Calculated properties

r2SCAN+rVV10 predicts that tetrakis(dimethylamido)zirconium adsorbed on methylated amorphous SiO₂ as a model for SiOCH, with 2.8 Si–CH₃ nm⁻² and 1.4 OH nm⁻² (1.45 nm² of surface per supercell) (remark: one patch of a glass that a learned potential made; the slab may have a lower form) has a minimum Zr(molecule)–O(surface) distance of 2.21 Å, a minimum N(molecule)–Si(surface) distance of 1.95 Å, a maximum Zr-N bond strain in the molecule on adsorption of 14 % and a net Bader charge on the adsorbed molecule of 0.04 e.
LAK on r2SCAN geometries gives a Zn atom (neighbours O at 1.91, 1.98 and 2.11 Å; nearest metal Ga at 3.05 Å; 2.01 Å from the defect) at an O vacancy (charge +1; the missing O was bonded to 1 Ga and 2 Zn; nearest metals Ga at 1.7 Å, Zn at 2.0 Å, Zn at 2.3 Å, Ga at 3.2 Å and Ga at 3.5 Å) in amorphous gallium zinc oxide with an atomic Ga:Zn ratio of 1:2 (remark: not checked against measurements; a learned potential made the glass; the isotropic part lacks core polarization; this form is never the stable one in HSE06) an isotropic part of the ⁶⁷Zn hyperfine interaction of 112 MHz, a smallest-magnitude principal component of the zinc-67 hyperfine interaction of 105 MHz, a ⁶⁷Zn hyperfine principal value (intermediate in magnitude) of 107 MHz and a principal ⁶⁷Zn hyperfine coupling constant of largest magnitude of 124 MHz.
LAK on r2SCAN geometries predicts that an O atom (bonded to 1 In and 2 Ga at 1.81 to 2.10 Å) in amorphous InGaZnO₄ generated with a cooling rate of 3 K/ps (undefected host, quenched structure no. 3) (remark: such values missed their lab check; a learned potential made the glass) has a ¹⁷O QCC (C_Q) of 3.39 MHz.
RPBE//rev-vdW-DF2 gives the reaction Mo(CH3NCH2)(N(CH3)2)* → Mo(N(CH3)2)* + CH3NCH2* on Mo(110) an activation energy from the adsorbed reactant of 0.94 eV.